Simulation summary

splitting of chemisorbed BBB into adsorbed B2 and a boron adatom on Al-terminated Al3Ti(110)
functional: RPBE//rev-vdW-DF2
remark: not checked against measurements; the surface itself rearranges
reaction energy (each species adsorbed separately): 0.77 eV

diamond cubic Si (Fd-3m), Ge on Si's site next to interstitial Si, charge +1, spin 1/2, about Cs symmetry, nucleus: Si with 6 Si at 2.41 to 2.53 Å, part of the defect and with the most spin
functional: r2SCAN on HSE06 geometries
remark: this charge is never the stable one
net spin on the atom (in its Voronoi cell): 0.235 electrons

the gas-phase abstraction SiH2(CH3)2 + OH → SiH(CH3)2 + H2O
functional: r2SCAN-D4//ωB97X-D3(BJ)
remark: the same calculation in ωB97M-V missed its lab check on activation energies
activation enthalpy at 298 K (from separated reactants, doublet path): -10.1 kJ/mol

amorphous Al2O3 with 7.2 OH per nm², MoCl5 adsorbed on a full inhibitor layer of iodoethane (bound by EtI + H* → C2H5* + HI; 4.5 per nm²), less one molecule per cell,, 1.11 nm² cell
functional: optB88-vdW//r2SCAN+rVV10
remark: not checked against measurements; a better pose may have been missed; one patch of a glass that a learned potential made; the slab has a lower form
molecular adsorption energy (negative if bound): -0.87 eV